Computed values

At the r2SCAN+U level, TlPuCl6 [R-3] shows a μ_0M of 0.13 T.